Simulation summary

Fe1 Si1, (10-10) slab, film thickness ~7 Å by GGA-PBE -> density of states N(E) averaged over approximately E_F ± 0.2 eV 0.903 states/eV per atom, spin polarization near E_F -29.93 %, largest on-site spin moment 1.090 Bohr magnetons
beta-Ge3N4 (space group P63/m), In substituting for Ge, 1 in 12 by GGA-PBEsol -> lattice constant a 8.214 Å, c-axis lattice parameter 3.127 Å, mean dopant-site bond length (CN = 4) 2.041 Å, volumetric strain based on volume per atom 3.207 %
S2 Se1 Si2 Sn2 Te5, free-standing 2D crystal by GGA-PBEsol (remark: doubtful) -> enthalpy of mixing from the two-dimensional end members SnSiSSe3 and SnSiSTe3 of the same structure type 4.887 meV per atom
As2 Ga3 In2 N3 (space group C2, #5) by r²SCAN -> mixing enthalpy with respect to C2 In2Ga3As5 and C2 In2Ga3N5 145.6 meV per atom
Cl1 F12 I3 (space group Cm, #8) by rev-vdW-DF2 -> mean atomic volume 16.7 Å³/atom
Cd1 Mg1 Te2 (space group R3m, #160), (11-20) face, film 9.2 angstroms in thickness by r²SCAN -> γ_surf 0.32 J/m^2
Ge1 Ni1 Pt1 Si1 (space group Pmn21, #31), (100) face, film 7.0 angstroms in thickness by GGA-PBE -> density of states N(E) averaged over approximately E_F ± 0.2 eV 0.465 states/eV per atom
InGa3Se2S2 (space group P3m1), neutral S-on-Se antisite (site 1 of 2), 32-atom cell, from the pure elements by PBE+D3(BJ) -> energy of formation -0.31 eV
Ca2 H6 Os1 (space group Fm-3m, #225) by PW91 -> average ε_∞ 4.589, static refractive index n(0) averaged over directions 2.142, birefringence (n_e − n_o) 0.000
Ge2 Ni1 Ru1 (space group P4/mmm, #123), (110) face, film 8.5 angstroms in thickness by r²SCAN -> WF 4.67 eV
Hg2SSe (space group P3m1) by GGA-PBEsol -> lowest Γ-point phonon frequency excluding acoustic modes (imaginary reported as negative) 21.93 1/cm
Ge2 Se1 Te1 (space group Cm, #8) by GGA-PBEsol -> lowest Γ-point phonon frequency excluding acoustic modes (imaginary reported as negative) 64.67 1/cm
Al2B3As5 (space group R3m), (11-20) surface, 3.6 Å film by PBE+D3(BJ) -> electron affinity 3.83 eV
Co1 Mo2 Si8 W1 (space group Immm, #71) by MACE-MPA-0 (machine-learned potential) (remark: doubtful: the cell and its end members may not have kept one structure) -> mixing enthalpy with respect to Cmmm WMoSi4 and Cmmm CoMoSi4 9.191 meV per atom
B6 Sr1 (space group Pm-3m, #221), V_Sr⁰, supercell of 56 atoms by r²SCAN+rVV10 -> calculated energy separation between the highest filled and lowest empty states 0.000 eV
As1 Cd1 Cl1 Mg1 (space group P3m1, #156), (11-20) face, film 8.8 angstroms in thickness by PBEsol+D3 (remark: doubtful: the cells may differ in a second way, such as a distortion that only some of them made, so their differences needn't come from the stated change) -> calculated bandgap 0.37 eV